r2SCAN ΔSCF on r2SCAN+rVV10 geometries gives a surface Ta atom (bonded to 5 N and H, and to C of the adsorbate; 0.7 Å below the adsorbate-free surface's top heavy atom) beside intact adsorbed SiMe2(NMe2)2 on clean cubic TaN(100) in a distorted geometry (coverage 0.65 per nm²) (remark: its lab check passed, but had no case like this; the thin slab distorts; the surface is metastable, as it has a lower form; partly dissociated, with a bond stretched by over 18%; the slab is probably too thin, so it may be 0.4 eV off; its calibration, in a metal, may not carry over) a BE(Ta 4f7/2) relative to the Fermi edge with single-line experimental calibration of 23.83 eV. r2SCAN meta-GGA predicts that O vacancy in the vicinity of the a-InGaZnO₄/a-SiO₂ interface (model no. 2) (5.2 Å into the amorphous InGaZnO4 from interface 1, at a site bonded to 1 Ga + 1 In + 2 Zn, Fermi level at the VBM of amorphous InGaZnO4, against O2 molecules) (remark: one site in one model; not converged with the cell's size; not checked against measurements) has an E_f (q = +1) of 2.64 eV. scalar-relativistic MP2 gives the Zr + Cs system (two neutral atoms in free space) (lowest electronic state found, classical scattering by the repulsive part of the potential, by centre-of-mass energy) (remark: not checked against measurements; less sure, as one determinant describes the pair poorly) a diffusion cross section at 100 eV of 5.94 Å², a diffusion cross section at 300 eV of 3.65 Å², a diffusion cross section at 1000 eV of 1.94 Å² and a diffusion cross section at 3000 eV of 1.04 Å². HISS predicts that a vacant As site (Va_As) in zinc-blende AsGa (F4̄3m) (net spin 1 μB at charge 0 and 0 μB at charge -1) (remark: one charge is never the lowest (negative U)) has a ΔQ (0/-1) of 10.94 amu^½ Å and a maximum atomic displacement between charge states 0 and -1 of 0.95 Å. B2GP-PLYP-D3(BJ)//ωB97X-D3(BJ) predicts that the gas-phase dissociative electron attachment e⁻ + BCl2(dmae) → BCl2⁻ + dmae (dmae: 2-dimethylaminoethoxo) (remark: not checked against measurements) has a thermochemical threshold at 0 K of 5.19 eV. DD-RSH-CAM gives C on Zr's site in monoclinic ZrO2 (P21/c) (remark: this charge state isn't settled) a r_min(C–O), charge state q = -2 of 1.31 Å and a carbon displacement from the lattice site in the -2 charge state of 0.95 Å. r2SCAN meta-GGA predicts that (O₂)_i in low-density a-InGaZnO₄ (ρ = 5.24 g cm⁻³) (at a site beside a void where it rests at charge 0 as a triplet O2 molecule, with O bonded to no metal, and O bonded to no metal, Fermi level at the conduction band minimum, against O2 gas) (remark: a learned potential made the glass; not checked against measurements, and a related check on crystals missed; without dispersion; one site in one model) has an E_f (q = 0) of -0.14 eV. r2SCAN+rVV10 predicts that acetic acid adsorbed on bare Co(0001) (0.84 nm² cell) has a change in the cell's dipole moment on adsorption (positive if its positive end points outward) of 0.56 e Å, a work function change upon adsorption of -1.19 eV, a ZPVE contribution to the adsorption energy of 0.00 eV and an adsorption entropy ΔS_ads at 250 °C and 1 bar, harmonic approximation of -158 J/(mol K). ωB97X-D3(BJ) gives gaseous SiH(NMe2)3 (name: tris(dimethylamino)silane (3DMAS)) a Si Hirshfeld charge of 0.42 e, a Hirshfeld atomic charge of the terminal H on the Si centre of -0.09 e and a Hirshfeld group charge per coordinated dimethylamide of -0.11 e. r2SCAN meta-GGA predicts that an In atom (bonded to 5 O; 3.78 Å from the defect) at an O vacancy holding two H (charge +2; as one H on metal and a hydroxyl; the missing O was bonded to 1 In and 3 Zn; nearest metals In at 2.0 Å, Zn at 2.1 Å, Zn at 2.3 Å, Zn at 2.8 Å and Zn at 3.1 Å) in amorphous phase of In-Ga-Zn-O with 3:1:1 cation stoichiometry (remark: such values missed their lab check, which had only other elements; a learned potential made the glass) has a ¹¹⁵In C_Q of 157 MHz and a ηQ of 0.80. r2SCAN meta-GGA gives CaZnGe (P63/mmc) a unit cell dimension a of 4.256 Å and a lattice constant c of 8.271 Å. GGA-PBEsol gives C on O's site in a stack of monoclinic HfO2(010) between Pt(111) electrodes (1.3 Å from the electrode's outer plane at interface 1, at a site bonded to 2 Hf + 1 Pt, 9.4×10¹³ per cm²) (remark: one site in one model; the defect moves or rebonds away from this site; only its sign was checked against measurements) an electron Schottky barrier shift (positive if the effective work function rises) of -0.16 eV. r2SCAN+rVV10//rev-vdW-DF2 predicts that AlH3(N(CH3)3) adsorbed on Al/Co-terminated CoAl(110) (remark: the same calculation in rev-vdW-DF2 missed its lab check on binding energies; the slab's lower magnetic state isn't used) has a G_ads (harmonic), 10 Pa, 200 °C of -2.62 eV, a G_ads (harmonic), 10 Pa, 300 °C of -2.36 eV and a G_ads (harmonic), 10 Pa, 400 °C of -2.10 eV. B3LYP-D4/C-PCM predicts that the fourth transition state in the aqueous cleavage of the Si-O bond of SiF3-OGe(OH)3 (a cluster model of SiGe's oxide) by F⁻ (3 further explicit waters, etchant at 1 mol/L, associative path; at this point: Si-O breaks) has an internuclear distance of the scissile Si–O bond to the leaving group of 2.611 Å and an imag. freq. (abs. value) of 47 cm-1. r2SCAN+rVV10 gives a polar Pca2_1 Hf₀.₅Zr₀.₅O₂(111) slab between the N faces of two WN(0001) electrodes shorted together (6 cation planes thick, ordered alloy, NiAs-type WN strained to fit the film, abrupt single-domain model, polarization counted from cubic fluorite, at the interface that the polarization points away from) (remark: not checked against measurements; an electrode reconstructed) a density of atomic contacts across the interface between film-side O and electrode-side W of 4.4 per nm², a shortest O(film)–W(electrode) distance of 1.98 Å, an average contact length d_avg from oxygen in the film to tungsten in the electrode of 2.01 Å, a density of atomic contacts across the interface between film-side Hf and electrode-side W of 4.4 per nm², a shortest Hf(film)–W(electrode) distance of 3.06 Å and an average contact length d_avg from hafnium in the film to tungsten in the electrode of 3.45 Å. HSE06 hybrid DFT gives O incorporated on the N sublattice paired with a vacant Al site (O_N–Va_Al) in wurtzite AlN (P6₃mc) (charge +1, spin 3/2, about Cs symmetry, nucleus: O with 3 Al at 1.83 to 1.84 Å, part of the defect, 3.49 Å from the atom with the most spin) (remark: a state with opposed spins is lower; the ground state is unsure) a ¹⁷O isotropic hyperfine coupling constant of -0.96 MHz, an anisotropic ¹⁷O hyperfine coupling constant b (A∥ = a + 2b) of -0.71 MHz, a ¹⁷O quadrupole coupling constant of 2.93 MHz, a quadrupolar asymmetry parameter ηQ of 0.00, a spin-up minus spin-down electron count in the atom's Voronoi cell of 0.014 electrons and a Np↑ − Np↓ in the atom's PAW sphere of 0.010 electrons.